Within one-shot HSE06 on r2SCAN+rVV10 orbitals and geometries, a free-standing (001) film of 6 cation layers cut from polar orthorhombic (Pca21) ZrO2 (polar axis c, with 1 HF taken up on each face per 27 Å² cell, faces named by its polarization as cut) (remark: not checked against measurements; the film left that phase as it relaxed, and what it became depends on the search) is found to have a surface excess energy per unit area relative to the parent crystal and gaseous HF at 0 K, averaged over both sides of -0.021 J/m2 and a relative energy ΔE taking the bulk m-phase (P21/c) and isolated HF at 0 K as zero of 56.7 meV per cation.
Within one-shot HSE06 on r2SCAN+rVV10 orbitals and geometries, an unsupported 7-cation-layer HfO2 (112) slab cleaved from the tetragonal P42/nmc phase (hkl relative to a 3.6 Å × 3.6 Å × 5.2 Å cell, unpassivated) (remark: not checked against measurements; the film left that phase as it relaxed, and what it became depends on the search) is found to have a slab energy in excess of the bulk crystal divided by the total area of both surfaces of 1.517 J/m2 and an E − E(bulk monoclinic P21/c) of 647.3 meV per cation.
an unsupported 8-cation-layer Hf0.5Zr0.5O2 (112) slab cleaved from the tetragonal P42/nmc phase (clean slab, Hf and Zr on alternating planes, indexed to a 3.6 × 3.6 × 5.2 Å bulk cell) was studied in one-shot HSE06 on r2SCAN+rVV10 orbitals and geometries (remark: not checked against measurements; the film left that phase as it relaxed, and what it became depends on the search), where its slab energy in excess of the bulk crystal divided by the total area of both surfaces equals 1.391 J/m2 and its E − E(bulk monoclinic P21/c) equals 523.8 meV per cation.